Simulation summary

r2SCAN+U+rVV10 predicts that MnSb2F12 (space group P-1, no. 2) has a single-crystal elastic constant C44 of 15.7 GPa, a single-crystal elastic constant C55 of 12.9 GPa, a single-crystal elastic constant C66 of 15.3 GPa, a single-crystal elastic constant C14 of 4.2 GPa, a single-crystal elastic constant C15 of 3.6 GPa and a single-crystal elastic constant C16 of 0.1 GPa.
r2SCAN predicts that Ca2Zn4AlGe3 (space group P-4m2, no. 115) has a reflectivity for light of wavelength 450 nm of 58 %, a reflectivity for light of wavelength 550 nm of 50 %, a reflectivity for light of wavelength 633 nm of 49 % and a reflectivity for light of wavelength 650 nm of 48 %.
r2SCAN predicts that KTeF5 (space group Pbcm) has a number of electrons in occupied 3p states per K atom of 6.0, a centre of gravity of the occupied K 3p states with respect to the top of the valence band of -10.04 eV, a number of electrons in occupied 5s states per Te atom of 1.5, a centre of gravity of the occupied Te 5s states with respect to the top of the valence band of -7.38 eV, a number of electrons in occupied 5p states per Te atom of 1.5 and a centre of gravity of the occupied Te 5p states with respect to the top of the valence band of -4.25 eV.
r2SCAN gives ScPd4Al3 (space group R-3m, no. 166) a bulk elastic modulus of 150 GPa.